Simulation summary

Calculations on tetragonal Mn2Pd4GaSb [No. 123] with DFT-r2SCAN yield a shear modulus of 27 GPa and a Young's modulus of 76 GPa.
With DFT-r2SCAN, we obtain for tetragonal ordered Hf0.5Zr0.5N [No. 123] a shear modulus of 162 GPa and a Young's modulus of 406 GPa.
With r2SCAN+rVV10, we obtain for trigonal CaMg2As2 [No. 164] a shear modulus of 42 GPa and a Young's modulus of 100 GPa.
Calculations on hexagonal Nd3UO6Cl3 [No. 176] with r2SCAN+rVV10 yield a shear modulus of 50 GPa and a Young's modulus of 128 GPa.
Calculations on cubic LiPd2Sb [No. 225] with r2SCAN+rVV10 yield a shear modulus of 33 GPa and a Young's modulus of 91 GPa.
Calculations on rhombohedral Sb4Te3 [No. 166] with DFT (LDA) yield a shear modulus of 28 GPa and a Young's modulus of 71 GPa.
Calculations on monoclinic ZrSi2O6 [No. 15] with DFT-r2SCAN yield a shear modulus of 57 GPa and a Young's modulus of 144 GPa.
With DFT-r2SCAN, we obtain for tetragonal ErZrMn4Si4 [No. 123] a shear modulus of 93 GPa and a Young's modulus of 230 GPa.
With r2SCAN+U, we obtain for SrZnCo(PO4)2 [P-1] a shear modulus of 43 GPa and a Young's modulus of 111 GPa.
With DFT-r2SCAN, we obtain for rhombohedral ZnAlPSe [No. 160] a shear modulus of 41 GPa and a Young's modulus of 104 GPa.
With r2SCAN+rVV10, we obtain for orthorhombic HfGeSe3 [No. 62] a shear modulus of 16 GPa and a Young's modulus of 40 GPa.
With r2SCAN+rVV10, we obtain for tetragonal AgBiOTe [No. 129] a shear modulus of 35 GPa and a Young's modulus of 90 GPa.
Calculations on tetragonal Cu5MgO8 [No. 119] with r2SCAN+U yield a shear modulus of 65 GPa and a Young's modulus of 174 GPa.
With r2SCAN+rVV10, we obtain for tetragonal Cu3SiTe4 [No. 121] a shear modulus of 22 GPa and a Young's modulus of 58 GPa.
With DFT-r2SCAN, we obtain for Mg8Ga [I4/mmm] a shear modulus of 24 GPa and a Young's modulus of 61 GPa.
With r2SCAN+rVV10, we obtain for orthorhombic AuGaTe2 [No. 72] a shear modulus of 17 GPa and a Young's modulus of 41 GPa.
Calculations on tetragonal Pd4Au5 [No. 139] with DFT-r2SCAN yield a shear modulus of 41 GPa and a Young's modulus of 113 GPa.
Calculations on rhombohedral scandium carbodiimide [No. 167] with r2SCAN+rVV10 yield a shear modulus of 30 GPa and a Young's modulus of 80 GPa.
With r2SCAN+U, we obtain for triclinic GeVO(PO4) [No. 2] a shear modulus of 46 GPa and a Young's modulus of 101 GPa.
Calculations on triclinic nickel(II) metavanadate [No. 2] with r2SCAN+U+rVV10 yield a shear modulus of 64 GPa and a Young's modulus of 162 GPa.
Calculations on RuBe4 [Cmcm] with DFT-PBEsol yield a shear modulus of 121 GPa and a Young's modulus of 294 GPa.
Calculations on hexagonal LaNi3Ge2 [No. 194] with DFT-r2SCAN yield a shear modulus of 39 GPa and a Young's modulus of 107 GPa.
With r2SCAN+rVV10, we obtain for monoclinic RhPt3Bi8 [No. 10] a shear modulus of 36 GPa and a Young's modulus of 95 GPa.
With DFT-r2SCAN, we obtain for rhombohedral Cs3(CO3)F [No. 167] a shear modulus of 8 GPa and a Young's modulus of 22 GPa.
With r2SCAN+rVV10, we obtain for monoclinic AgAl3As2Te2 [No. 5] a shear modulus of 27 GPa and a Young's modulus of 71 GPa.
With r2SCAN+rVV10, we obtain for rhombohedral WBSe [No. 166] a shear modulus of 50 GPa and a Young's modulus of 126 GPa.
Calculations on monoclinic LiBeB [No. 11] with r2SCAN+rVV10 yield a shear modulus of 62 GPa and a Young's modulus of 135 GPa.
With r2SCAN+U, we obtain for triclinic NiV2O4(SeO3)2 [No. 2] a shear modulus of 50 GPa and a Young's modulus of 122 GPa.
Calculations on La2SnO [P4/nmm] with DFT-r2SCAN yield a shear modulus of 31 GPa and a Young's modulus of 81 GPa.
With r2SCAN+rVV10, we obtain for orthorhombic Ba3ThSe7 [No. 44] a shear modulus of 21 GPa and a Young's modulus of 55 GPa.
Calculations on orthorhombic Cs2VF6 [No. 63] with r2SCAN+U yield a shear modulus of 13 GPa and a Young's modulus of 32 GPa.
With DFT-r2SCAN, we obtain for tetragonal CuHg2BS4 [No. 82] a shear modulus of 30 GPa and a Young's modulus of 79 GPa.